DFT results

vertical heterostructure of one WSe2 monolayer on one polar α-In2Se3-type In2S3 monolayer, 2×2 on √3×√3 cells, rotated by 30°, the polar layer strained to fit, the polar layer's dipole away from WSe2, which lies on its sixfold side; HSE06 on r2SCAN+rVV10 geometries (remark: not checked against measurements); calculated band-gap energy: 0.2 eV
amorphous multicomponent oxide with In, Ga and Zn cations in a mole ratio of 2:1:1, H atom (of a hydroxyl; nearest O at 1.007 and 1.64 Å; its O has Zn at 2.00 Å (which has 5 O), In at 2.18 Å (6 O), In at 2.25 Å (6 O)) at interstitial H (charge +1; as a hydroxyl; nearest metals Ga at 2.4 Å, In at 2.5 Å, Zn at 2.6 Å, In at 2.6 Å and Zn at 3.0 Å); r²SCAN (remark: such values missed their lab check, which had only other elements; a learned potential made the glass); ²H QCC (C_Q): 0.175 MHz; asymmetry parameter η of the electric field gradient tensor: 0.05
a-Si3N4 with 4.3 NH2/nm² and 4.3 NH/nm², reaction RuCpEt(CO)2 → Ru(C5H5)Et(CO)* + CO (RuCpEt(CO)2 = dicarbonyl(cyclopentadienyl)(ethyl)ruthenium), 1.16 nm² cell, gas at 10 Pa; transition-state theory on HSE06-D3(BJ)//r2SCAN+rVV10 (remark: r2SCAN+rVV10 missed its lab check on sticking probabilities; an approximate top, which may be no true saddle; its edge-sharing tetrahedra may be unusually reactive; one patch of a glass that a learned potential made; the slab has a lower form; with estimated vibrations); log10 of the site-normalized net reaction rate in s⁻¹ at 150 °C, with competing channels neglected: -16.9; log10 of the site-normalized net reaction rate in s⁻¹ at 250 °C, with competing channels neglected: -13.8; log10 of the site-normalized net reaction rate in s⁻¹ at 350 °C, with competing channels neglected: -11.6; log10 of the site-normalized net reaction rate in s⁻¹ at 450 °C, with competing channels neglected: -10.1
gas-phase dissociative electron attachment e⁻ + GeMe3(CF3) → GeMe2(CF3)⁻ + CH3; PBE0-D3(BJ)//ωB97X-D3(BJ) (remark: not checked against measurements); thermochemical reaction threshold ΔE(0 K): 1.47 eV
unsupported 10-cation-layer slab model of the rutile (P42/mnm) TiO2 (001) surface, 2×2 cell, with 12 H2O taken up on each face per 84 Å² cell; r2SCAN+rVV10 (remark: not checked against measurements; some molecules are loosely bound and turn easily; sensitive to the arrangement of H); avg. O bond length (O CN = 2, higher-E_vac side): 1.85 Å; ⟨q_Bader⟩ of O bound to 2 cations at the higher-E_vac surface: -1.13 e; average cation–OH bond length for OH coordinated to 1 cation on the higher-vacuum-level face: 1.91 Å; atoms-in-molecules (AIM) charge averaged over OH species bonded to 1 cation on the face with the higher-lying vacuum level: -0.61 e; mean length of the bonds from μ_2-OH to cations on the higher-vacuum-level face: 1.99 Å; average Bader charge q(OH) at sites with 2 nearest-neighbour cations on the face of higher vacuum level: -0.62 e
the gas-phase ion-pair formation e⁻ + MnCl(CO)4 → MnCl(CO)3⁻ + CO⁺ + e⁻; ωB97M-V//ωB97X-D3(BJ) (remark: not checked against measurements; the double hybrid and the other functionals disagree); thermochemical reaction threshold ΔE(0 K): 13.21 eV
hydroxylated monoclinic ZrO2(-111) with 4.5 bridging OH/nm², reaction O-H* + O-Zr(NEtMe)3* → (O)2Zr(NEtMe)2* + HNEtMe (later ligand exchange; following O-H* + Zr(NEtMe)4 → O-Zr(NEtMe)3* + HNEtMe; the grafted Zr is bonded to two O of the surface), 1.33 nm² cell; RPBE//r2SCAN+rVV10 (remark: not checked against measurements; other bonds change too); net reaction energy to the desorbed, separated products: -0.21 eV; desorption energy E_des (gaseous product): -0.17 eV
InAl7N8 [Cm], interstitial Fe, an ordered alloy; r²SCAN (remark: a lower state may be missing); Fe local moment for q = 0 (PAW sphere): 1.96 μB
unsupported (11-20) nanosheet of 7 cation layers taken from the wurtzite polymorph of AlN (P6_3mc), bare; r2SCAN+rVV10 (remark: not checked against measurements); cation sublattice layer spacing L1–L2 (L1 at the surface, both faces averaged): 1.319 Å; cation sublattice layer spacing L2–L3 (L1 at the surface, both faces averaged): 1.609 Å; cation sublattice layer spacing L3–L4 (L1 at the surface, both faces averaged): 1.541 Å
InGaZnO4 (amorphous), O atom (bonded to 2 In and 2 Ga; 2.99 Å from the defect) at an O vacancy holding two H (charge +2; as one H on metal and a hydroxyl; the missing O was bonded to 3 In and 1 Zn; nearest metals In at 2.0 Å, In at 2.3 Å, In at 2.4 Å, Zn at 2.4 Å and Zn at 3.0 Å); HSE06 on r2SCAN geometries (remark: such values missed their lab check; a learned potential made the glass; the sign means little, as η is near 1); C_Q(¹⁷O): 2.20 MHz
bare (110)-oriented molybdenum surface, ordered monolayer of the phosphonic acid C10H6F17O3P (R-PO(OH)2 → RPO3* + H2, R = 1H,1H,2H,2H-perfluorodecyl), 3.58 molecules per nm², 1 per cell; BEEF-vdW on rev-vdW-DF2 geometries (remark: this kind of calculation missed its lab check; such changes were mostly too negative); coating-induced work function change: 0.10 eV
gas-phase dissociation SnCp → Sn + Cp; CCSD(T)//ωB97X-D3(BJ) (remark: not checked against measurements; an atom's spin-orbit lowering may be too small); BDE(0 K): 2.38 eV
orthorhombic GaPtLu [#62], r2SCAN structure, axes b < a < c; r2SCAN + SOC; ⟨vF⟩: 5.54 ×10⁵ m/s
isolated neutral H–Xe diatomic system, lowest electronic state found, relative to the separate atoms; scalar-relativistic MP2 (remark: not checked against measurements); potential energy of interaction with the atoms 0.25 Å apart: 720.5 eV; potential energy of interaction with the atoms 0.3 Å apart: 486.3 eV; potential energy of interaction with the atoms 0.35 Å apart: 339.0 eV; potential energy of interaction with the atoms 0.4 Å apart: 244.4 eV; potential energy of interaction with the atoms 0.45 Å apart: 181.9 eV; potential energy of interaction with the atoms 0.5 Å apart: 139.0 eV
Cu (111), bare, reaction [C5H7O2]* + Zr(NMe2)4 → NMe2* + [C5H7O2]Zr(NMe2)3* (Zr(NMe2)4 = tetrakis(dimethylamido)zirconium) at a full inhibitor layer of acetylacetone (enol) (bound by Hacac → C5H7O2* + ½ H2; 2.7 per nm²), 1.48 nm² cell, gas at 10 Pa; transition-state theory on rev-vdW-DF2//r2SCAN+rVV10 (remark: not checked against measurements; from a constrained structure, not a true saddle; with estimated vibrations); Arrhenius activation energy Ea with the adsorbed state as initial state, T = 250 °C: 0.46 eV; log10 of the rate constant from the adsorbed state in s⁻¹ at 250 °C: 4.8; log10 of the gross forward rate per site in s⁻¹ at 250 °C, not corrected for the reverse reaction: -5.3
Ni(CH3NC(CH3)NCH2)* → Ni* + CH3NC(CH3)NCH2* over the Al/Ni-terminated NiAl (110) surface; RPBE//rev-vdW-DF2 (remark: this method puts whole depositions too far uphill); reaction energy at infinite separation of the adsorbed species: 0.30 eV
a-Al2O3 (7.2 OH/nm²), reaction O-[C3H9Si]* + MoOCl4 → O-MoCl4(O[C3H9Si])* at a full inhibitor layer of (dimethylamino)trimethylsilane (bound by SiMe3(NMe2) + H* → SiC3H9* + C2H7N; 2.7 per nm²), 1.11 nm² cell, gas at 10 Pa; transition-state theory on HSE06-D3(BJ)//r2SCAN+rVV10 (remark: not checked against measurements; an unconfirmed saddle; one patch of a glass that a learned potential made; the product can fall back, so it assumes a further step that takes 1 s; the slab has a lower form; with estimated vibrations); log10 of the site-normalized net reaction rate in s⁻¹ at 250 °C, with competing channels neglected: -11.5; log10 of the site-normalized net reaction rate in s⁻¹ at 400 °C, with competing channels neglected: -9.1; log10 of the site-normalized net reaction rate in s⁻¹ at 550 °C, with competing channels neglected: -8.0
reaction Ru(CH2CHCH2)2(cod)* → Ru(CH2CHCH2)(CH2CCH2)(cod)* + H* on Ru(0001), cod: 1,5-cyclooctadiene; rev-vdW-DF2 (remark: this method missed its lab check; it probably has a faster way to split); forward barrier Ea,fwd, referenced to the adsorbed reactant: 0.35 eV; TS energy vs. gas-phase reactant: -1.12 eV
I atom elimination from MgI2 upon gas-phase electron capture to leave the MgI⁻ anion; CCSD(T)//ωB97X-D3(BJ) (remark: not checked against measurements); thermochemical reaction threshold ΔE(0 K): 1.58 eV
gaseous MoCl2(NH2), name: amidodichloromolybdenum; ωB97M-V//ωB97X-D3(BJ); Mo 4d character of the orbital vacated on vertical ionization: 70 %; Cl 3p character of the orbital vacated on vertical ionization: 28 %; RMS radius of the orbital vacated by vertical ionization: 1.6 Å
gaseous N,N'-di-tert-butylacetamidine (HtBu-amd), C atom (bonded to 3 H and C; C-C 1.53 Å; the 3rd highest in binding energy of 3 such; one of 2 alike), isolated molecule; RPBE ΔSCF on r2SCAN+rVV10 geometries; binding energy Eb of the carbon 1s level with respect to the vacuum level on a scale anchored to one measured peak: 289.79 eV; C 1s core-level shift with respect to C bound to 4 H atoms in gaseous CH4: -1.05 eV
an isolated pair of neutral Ne and Co atoms, lowest electronic state found, positive if the Co end is positive; scalar-relativistic r2SCAN; permanent dipole moment (PDM) at R = 1 Å: -2.34 D; permanent dipole moment (PDM) at R = 1.1 Å: -1.97 D; permanent dipole moment (PDM) at R = 1.2 Å: -1.95 D; permanent dipole moment (PDM) at R = 1.3 Å: -1.85 D; permanent dipole moment (PDM) at R = 1.4 Å: -1.93 D; permanent dipole moment (PDM) at R = 1.5 Å: -3.07 D
amorphous phase of SnO2, reaction Sn-O + HF → Sn-F + H-O of one molecule with one Sn-O bond, at one 1.97 Å bond picked for a low product, with the attacked Sn bonded to 5 O, and the leaving O to 2 Sn at an angle of 142° to the bond; r2SCAN+rVV10 (remark: this method missed its lab check on reaction energies; a learned potential made the glass; other bonds change too; the search is unsure in glasses with a metal; the molecule splits at another bond first; the attacked bond doesn't fully break); reaction energy ΔE referenced to the isolated molecule and the bare glass, negative if favorable: -1.84 eV
rhombohedral TiZrPb2O6 [#160], ruthenium-for-titanium substitution, with the pure elements as reservoirs; r2SCAN with HSE06 band edges (remark: not checked against measurements); energy of defect formation with the Fermi level at the gap centre: 7.04 eV; defect charge state q (EF at midgap): 0.00 e